Computed values

Compound & Space group & Functional & Lowest ω_opt(Γ) (< 0 if imaginary) [cm⁻¹] \\
\hline
Cu3In2AlO6 & C2/m & PBEsol & 81.03 \\
Mg2CdZnO4 & R3m & PBE & 92.40 \\
SnGeSiN4 & P21/m & SevenNet-l3i5 (machine-learned potential) & 76.68 \\
Rb4HCl3 & P4/mmm & PET-MAD-S 1.6 (machine-learned potential) & 30.61 \\
CoAsP & P21 & PET-OMat-S (machine-learned potential) & 116.1 \\
zirconium germanate (ZrGeO4) & Cmmm & r²SCAN & 131.8 \\
FeCo2Ni3 & C2/m & MEAM (force field) & 157.4 \\
Si3C2Ge & I-4m2 & PBEsol & 113.7 \\
Hf3CN2 & C2/m & PET-OMAD-S (machine-learned potential) & 106.5 \\
MgCu2TiO4 & C2/m & MACE-MPA-0 (machine-learned potential) & 41.70 \\
ZnSiCS & R3m & PBEsol & 119.6 \\
YSc5N6 & C2/m & LDA & 172.2 \\
Cs3HF2 & Immm & SevenNet-l3i5 (machine-learned potential) & 34.10 \\
W3GeSi5 & Fmm2 & MACE-MPA-0 (machine-learned potential) & 119.7 \\
ordered Hf0.5Ti0.5Si2 & P2/c & SevenNet-0 (machine-learned potential) & 94.66 \\
Mn2NiAuSb2 & R3m & PET-OMat-S (machine-learned potential) & 54.87 \\